Simulation summary

formula & space group & functional & result \\
\hline
zirconium trisulfide & P2$_1$/m & r2SCAN & net magnetization 0.00 Bohr magnetons per atom \\
CsZnAuCl$_4$ & C2 & r²SCAN+rVV10 & density 4.13 g/cm3; energy relative to competing phases 79 meV per atom; energy of cohesion 3.01 eV per atom \\
KAgTe & P4/nmm & r²SCAN+rVV10 & formation energy from the elements -0.73 eV per atom \\
BaBiO2Cl & Cmcm & r²SCAN, fully quasi-harmonic & mean linear thermal expansion coefficient at room temperature within the full quasi-harmonic approximation (r2SCAN) 23.3 ppm/K \\
PbCuAsO$_4$ & P$\bar{1}$ & r2SCAN & largest principal effective mass of holes 30.08 m_0; splitting between the top two valence bands at the VBM 0.58 eV; minimum same-k energy spacing from the lowest conduction band to the next near the conduction band minimum 1.02 eV; minimum splitting between the top two valence bands near the VBM 0.41 eV \\
Cs$_2$HgF$_4$ & I4/mmm & r²SCAN+rVV10 & formation energy from the elements -2.46 eV per atom \\
AgHg2GaTe4 & Cm & HSE06 with spin-orbit coupling & fraction of the CBM spin texture along a single axis (HSE06) 60 %; CB-edge spin splitting Δ$_c$ from HSE06 3 meV; Rashba parameter at the conduction band minimum (HSE06) 0.76 eV Å; overall weight of one spin axis in the CB-edge spin texture with the HSE06 hybrid functional 60 % \\
Li$_4$UO$_5$ & I4/m & r²SCAN+rVV10 & ε(0) 15.5 \\